DFT results

Zn2SnO4 (P4122), with 12.5% of Zn replaced by Ga (3.1 × 10^21 cm^-3), periodic array of neutral dopants, site beside 6 O, at the undoped r2SCAN lattice, site symmetry 2, no spin-orbit coupling; TASK on r2SCAN geometries (remark: not checked against measurements; another form is close in energy, and other methods may prefer it); number of free electrons per dopant atom: 1